Computed values

crystal; symmetry; case; method; result
Ge4OS3; Pm; -0.8% uniaxial strain along [010]; rev-vdW-DF2; "first-shell Ge bond distance (max.) 2.538 Å; mean transverse strain ε_trans 0.409 %"
Pt3Ni3Ge2Si; No. 6; under biaxial strain of -3% in the (001) plane; DFT-PBEsol; "first-shell Ge bond distance (max.) 2.788 Å; εzz (z normal to the (001) plane) 3.979 %"
Pt3PdGe2Si2; No. 6; uniaxial [001] strain of +0.8%; DFT (r2SCAN); "first-shell Ge bond distance (max.) 2.952 Å; mean transverse strain ε_trans -0.272 %"
WMoGeSi3; No. 38; uniaxial [010] strain of -1.5%; DFT-PBE; "first-shell Ge bond distance (max.) 2.679 Å; mean transverse strain ε_trans 0.221 %"
GeSi2O6; No. 21; uniaxial [001] strain of -1%; DFT (r2SCAN); "first-shell Ge bond distance (max.) 1.726 Å; mean transverse strain ε_trans 0.446 %"
SnGeO4; No. 31; uniaxial [100] strain of +3%; DFT-PBEsol; "first-shell Ge bond distance (max.) 1.997 Å; mean transverse strain ε_trans -1.018 %"
TiTaGe2; No. 25; under biaxial strain of -2% in the (100) plane; DFT-PBEsol; "first-shell Ge bond distance (max.) 3.050 Å; εzz (z normal to the (100) plane) 3.129 %"
CoCuGeSi; No. 6; uniaxial [010] strain of -0.8%; DFT-PBEsol; "first-shell Ge bond distance (max.) 2.752 Å; mean transverse strain ε_trans 0.319 %"